Computed values

At the r2SCAN+rVV10 level, rhombohedral Cs₃Ag₃Sb₂ (space group R3̄m) shows a mean atoms-in-molecules (AIM) basin volume for Cs of 38.8 Å3, a mean atoms-in-molecules (AIM) basin volume for Ag of 28.7 Å3 and a mean atoms-in-molecules (AIM) basin volume for Sb of 43.6 Å3.
At the r2SCAN meta-GGA level, CoSnSb (space group F-43m) shows a mean atoms-in-molecules (AIM) basin volume for Co of 14.2 Å3, a mean atoms-in-molecules (AIM) basin volume for Sn of 20.8 Å3 and a mean atoms-in-molecules (AIM) basin volume for Sb of 24.1 Å3.
According to r2SCAN+rVV10, rhombohedral Tl₃SbS₃ (space group R3m) has a mean atoms-in-molecules (AIM) basin volume for Tl of 29.2 Å3, a mean atoms-in-molecules (AIM) basin volume for Sb of 23.7 Å3 and a mean atoms-in-molecules (AIM) basin volume for S of 27.4 Å3.
According to r2SCAN meta-GGA, tetragonal CaRh₄Ge₆ (space group I4̄2m) has a mean atoms-in-molecules (AIM) basin volume for Ca of 13.1 Å3, a mean atoms-in-molecules (AIM) basin volume for Rh of 18.2 Å3 and a mean atoms-in-molecules (AIM) basin volume for Ge of 17.7 Å3.
According to r2SCAN meta-GGA, tetragonal La₂Cu₃AuSn₄ (space group P4̄m2) has a mean atoms-in-molecules (AIM) basin volume for La of 23.7 Å3, a mean atoms-in-molecules (AIM) basin volume for Cu of 17.1 Å3, a mean atoms-in-molecules (AIM) basin volume for Au of 24.9 Å3 and a mean atoms-in-molecules (AIM) basin volume for Sn of 24.6 Å3.
At the r2SCAN+rVV10 level, orthorhombic KAgSiAs₂ (space group Cmme) shows a mean atoms-in-molecules (AIM) basin volume for K of 24.2 Å3, a mean atoms-in-molecules (AIM) basin volume for Ag of 26.9 Å3, a mean atoms-in-molecules (AIM) basin volume for Si of 13.4 Å3 and a mean atoms-in-molecules (AIM) basin volume for As of 34.7 Å3.
According to r2SCAN meta-GGA, hexagonal Ca₂TiIr₃ (space group P6₃/mmc) has a mean atoms-in-molecules (AIM) basin volume for Ca of 12.3 Å3, a mean atoms-in-molecules (AIM) basin volume for Ti of 10.6 Å3 and a mean atoms-in-molecules (AIM) basin volume for Ir of 24.4 Å3.
According to r2SCAN meta-GGA, orthorhombic La₃Ag₉Ga₂ (space group Immm) has a mean atoms-in-molecules (AIM) basin volume for La of 23.3 Å3, a mean atoms-in-molecules (AIM) basin volume for Ag of 21.9 Å3 and a mean atoms-in-molecules (AIM) basin volume for Ga of 18.8 Å3.
According to r2SCAN+rVV10, trigonal ordered MgTe₀.₈Se₀.₂ (space group P3m1) has a mean atoms-in-molecules (AIM) basin volume for Mg of 7.4 Å3, a mean atoms-in-molecules (AIM) basin volume for Te of 57.9 Å3 and a mean atoms-in-molecules (AIM) basin volume for Se of 49.7 Å3.
According to r2SCAN meta-GGA, monoclinic Ba₈PdAu₂In (space group P2/m) has a mean atoms-in-molecules (AIM) basin volume for Ba of 45.5 Å3, a mean atoms-in-molecules (AIM) basin volume for Pd of 48.6 Å3, a mean atoms-in-molecules (AIM) basin volume for Au of 57.5 Å3 and a mean atoms-in-molecules (AIM) basin volume for In of 79.3 Å3.
At the r2SCAN meta-GGA level, monoclinic Sc₈IrCu₂ (space group C2/m) shows a mean atoms-in-molecules (AIM) basin volume for Sc of 14.1 Å3, a mean atoms-in-molecules (AIM) basin volume for Ir of 42.6 Å3 and a mean atoms-in-molecules (AIM) basin volume for Cu of 33.6 Å3.
At the r2SCAN meta-GGA level, orthorhombic CrAl₆ (space group Cmcm) shows a mean atoms-in-molecules (AIM) basin volume for Cr of 22.7 Å3 and a mean atoms-in-molecules (AIM) basin volume for Al of 14.5 Å3.
According to r2SCAN meta-GGA, monoclinic RbVO₂(SO₄)·3H₂O (space group P2₁) has a mean atoms-in-molecules (AIM) basin volume for Rb of 25.1 Å3, a mean atoms-in-molecules (AIM) basin volume for V of 6.7 Å3, a mean atoms-in-molecules (AIM) basin volume for H of 1.9 Å3, a mean atoms-in-molecules (AIM) basin volume for S of 3.5 Å3 and a mean atoms-in-molecules (AIM) basin volume for O of 16.3 Å3.
According to r2SCAN meta-GGA, hexagonal ScRh₃ (space group P6₃/mmc) has a mean atoms-in-molecules (AIM) basin volume for Sc of 9.3 Å3 and a mean atoms-in-molecules (AIM) basin volume for Rh of 16.7 Å3.
According to r2SCAN+rVV10, CaSnSe2 (space group P4/nmm) has a mean atoms-in-molecules (AIM) basin volume for Ca of 14.0 Å3, a mean atoms-in-molecules (AIM) basin volume for Sn of 23.4 Å3 and a mean atoms-in-molecules (AIM) basin volume for Se of 34.3 Å3.
At the r2SCAN meta-GGA level, trigonal Ti₃CrC₂As₂ (space group P3m1) shows a mean atoms-in-molecules (AIM) basin volume for Ti of 8.9 Å3, a mean atoms-in-molecules (AIM) basin volume for Cr of 9.3 Å3, a mean atoms-in-molecules (AIM) basin volume for C of 13.1 Å3 and a mean atoms-in-molecules (AIM) basin volume for As of 20.5 Å3.
According to r2SCAN meta-GGA, monoclinic Sc₆GeSi₂S₃ (space group C2/m) has a mean atoms-in-molecules (AIM) basin volume for Sc of 11.1 Å3, a mean atoms-in-molecules (AIM) basin volume for Ge of 29.1 Å3, a mean atoms-in-molecules (AIM) basin volume for Si of 28.9 Å3 and a mean atoms-in-molecules (AIM) basin volume for S of 26.0 Å3.
According to r2SCAN+rVV10, C12H16Cl4N2Pd (space group C2/m) has a mean atoms-in-molecules (AIM) basin volume for N of 13.4 Å3, a mean atoms-in-molecules (AIM) basin volume for H of 5.9 Å3, a mean atoms-in-molecules (AIM) basin volume for Pd of 18.5 Å3, a mean atoms-in-molecules (AIM) basin volume for C of 9.8 Å3 and a mean atoms-in-molecules (AIM) basin volume for Cl of 31.0 Å3.
At the r2SCAN meta-GGA level, tetragonal SrRh₂As₂ (space group P4/nmm) shows a mean atoms-in-molecules (AIM) basin volume for Sr of 17.3 Å3, a mean atoms-in-molecules (AIM) basin volume for Rh of 19.3 Å3 and a mean atoms-in-molecules (AIM) basin volume for As of 19.0 Å3.
At the r2SCAN meta-GGA level, Na2MnRh2Se6 (space group C2/m) shows a mean atoms-in-molecules (AIM) basin volume for Na of 9.9 Å3, a mean atoms-in-molecules (AIM) basin volume for Mn of 10.5 Å3, a mean atoms-in-molecules (AIM) basin volume for Rh of 15.5 Å3 and a mean atoms-in-molecules (AIM) basin volume for Se of 30.0 Å3.
At the r2SCAN meta-GGA level, monoclinic CaScAlSiO₆ (space group C2) shows a mean atoms-in-molecules (AIM) basin volume for Ca of 11.8 Å3, a mean atoms-in-molecules (AIM) basin volume for Sc of 8.3 Å3, a mean atoms-in-molecules (AIM) basin volume for Al of 3.5 Å3, a mean atoms-in-molecules (AIM) basin volume for Si of 2.8 Å3 and a mean atoms-in-molecules (AIM) basin volume for O of 15.1 Å3.
At the r2SCAN meta-GGA level, tetragonal RbK₂AsO₄ (space group I4̄2m) shows a mean atoms-in-molecules (AIM) basin volume for Rb of 27.9 Å3, a mean atoms-in-molecules (AIM) basin volume for K of 20.5 Å3, a mean atoms-in-molecules (AIM) basin volume for As of 8.3 Å3 and a mean atoms-in-molecules (AIM) basin volume for O of 19.2 Å3.
According to r2SCAN meta-GGA, Li4Sr3As2P2 (space group Immm) has a mean atoms-in-molecules (AIM) basin volume for Li of 3.7 Å3, a mean atoms-in-molecules (AIM) basin volume for Sr of 19.5 Å3, a mean atoms-in-molecules (AIM) basin volume for As of 43.9 Å3 and a mean atoms-in-molecules (AIM) basin volume for P of 33.6 Å3.
According to r2SCAN meta-GGA, Hf3CoB7 (space group Cmcm) has a mean atoms-in-molecules (AIM) basin volume for Hf of 11.9 Å3, a mean atoms-in-molecules (AIM) basin volume for Co of 9.2 Å3 and a mean atoms-in-molecules (AIM) basin volume for B of 8.7 Å3.